formula & space group & system & theory & remark & surface energy σ [J/m2] \\
\hline
CeRh2Ge2 & I4/mmm & (100) surface, 4.1 Å film & DFT (LDA) & doubtful: it includes the strain energy of another functional's geometry & 1.7 \\
BaMo$_{3}$Te$_{3}$(0001) surface & P6$_{3}$/m & 11.4 Å film & hybrid DFT (HSE06) & doubtful: it includes the strain energy of another functional's geometry & 0.8 \\
HfAg(001) surface & P4/nmm & 13.1 Å film & GAM & - & 3.3 \\
Y$_{3}$Te$_{2}$Se(110) surface & I4/mmm & 5.9 Å film & hybrid DFT (HSE06) & doubtful: it includes the strain energy of another functional's geometry & 0.3 \\
Hf2Pt2GaBi & I-42d & (110) surface, 4.5 Å film & r2SCAN+D3(BJ)-ATM & - & 1.8 \\
SrMg$_{2}$PtSi(100) surface & I4mm & 11.0 Å film & DFT-PBEsol & - & 1.1 \\
BaYPt$_{2}$P$_{2}$(11$\bar{2}$0) surface & P$\bar{3}$m1 & 10.3 Å film & r2SCAN+D3(BJ)-ATM+SOC & - & 1.3 \\
Cu$_{4}$Si(110) surface & I4/m & 7.9 Å film & r2SCAN-L & doubtful: it includes the strain energy of another functional's geometry & 1.6 \\
Ti$_{2}$Nb$_{2}$C$_{3}$N(11$\bar{2}$0) surface & R$\bar{3}$m & 7.7 Å film & SevenNet-0 (machine-learned potential) & - & 2.7 \\
Mg$_{2}$ZnSi(010) surface & Amm2 & 11.7 Å film & PET-OMAD-S (machine-learned potential) & - & 0.9 \\
YbAl$_{2}$Si$_{2}$(11$\bar{2}$0) surface & P$\bar{3}$m1 & 8.3 Å film & PET-OMat-S (machine-learned potential) & - & 1.0 \\
Y3RuAl3Sn2 & P-62m & (10-10) surface, 12.4 Å film & DFT-PBEsol & - & 1.2 \\
Sb$_{4}$Te$_{3}$(11$\bar{2}$0) surface & R$\bar{3}$m & 8.6 Å film & DFT (r2SCAN) & - & 0.4 \\
Cs$_{2}$GeI$_{4}$(100) surface & I4/mmm & 14.5 Å film & hybrid DFT (HSE06) & - & 0.1 \\
Tb$_{2}$BiO$_{2}$(101) surface & I4/mmm & 7.4 Å film & SevenNet-0 (machine-learned potential) & - & 0.7 \\
V$_{3}$Rh$_{2}$(101) surface & I4/mmm & 8.6 Å film & HISS & doubtful: it includes the strain energy of another functional's geometry & 2.8 \\